DFT results

- rocksalt KI, Te_{I} defect, 1 out of 16: DFT (PBE) total spin moment ms of the cell 0.998 Bohr magnetons, largest local magnetic moment (spin contribution) 0.410 Bohr magnetons
- Cl4 Mn1 Na2 in Pbam, neutral Vac_{Mn} defect, 28-atom host supercell: DFT (PBE) total spin moment ms of the cell 13 Bohr magnetons, largest local magnetic moment (spin contribution) 4.361 Bohr magnetons
- Mg2 S1 Se1 in R3m, In_{Mg} defect (next to 3 S and 1 Se), 1 out of 14: DFT (r2SCAN) total spin moment ms of the cell 0.998 Bohr magnetons, largest local magnetic moment (spin contribution) 0.271 Bohr magnetons
- trigonal Cs3Sb2Br9, Ge_{Sb} defect, 1 out of 4: PBE+D3(BJ) (remark: doubtful: the moment doesn't fit the electron count, so bands are partly filled on this k-mesh) total spin moment ms of the cell 0.557 Bohr magnetons, largest local magnetic moment (spin contribution) 0.085 Bohr magnetons